First-principles data

PbSi<sub>5</sub>C<sub>4</sub>Ge<sub>2</sub> (P3m1)
functional: r2SCAN
DOS within ~0.4 eV of E<sub>F</sub>: 0.139 states/eV per atom

Cr<sub>2</sub>SrC<sub>2</sub> (I4/mmm), biaxially strained by +1% in the (001) plane, cell otherwise fixed
functional: HSE06
wavenumber of the lowest-lying optical phonon at the Brillouin zone centre (negative if imaginary): 69.50 cm⁻¹

In<sub>2</sub>LiSbTe<sub>2</sub> (I-4m2), (110) biaxial strain, ε = +0.75%
functional: HSE06
strain along the (110) plane normal: -0.773 %

CoRuZrSc (F-43m), same cell size and shape as ScZrRuIr
functional: WC
remark: doubtful
average band velocity magnitude at E<sub>F</sub>: 3.734 10⁵ m/s

InBN<sub>2</sub> (P-4m2), (110) biaxial strain, ε = -1.5%
functional: r²SCAN+rVV10
calculated VBM–CBM gap: 1.16 eV

Sc<sub>4</sub>LaP<sub>4</sub>As (Imm2)
functional: r2SCAN
density ρ: 4.085 g cm⁻³
mean nearest-neighbour (NN) spacing: 2.696 Å
a-axis length: 3.880 Å
b-axis lattice constant: 5.569 Å
c lattice constant: 19.47 Å
average nearest-neighbor distance around La (CN = 6): 2.867 Å

Zn<sub>2</sub>Mg<sub>3</sub>S<sub>2</sub>SeTe<sub>2</sub> (Cm)
functional: r2SCAN
average nearest-neighbor distance around Zn (CN = 4): 2.475 Å
average nearest-neighbor distance around Mg (CN = 4): 2.635 Å

ZrNiCuAl (F-43m), +1.5% biaxial strain in the (001) plane, other dimensions held
functional: MACE-MPA-0 (machine-learned potential)
remark: without LO-TO splitting
highest optical phonon frequency at Γ: 254 cm⁻¹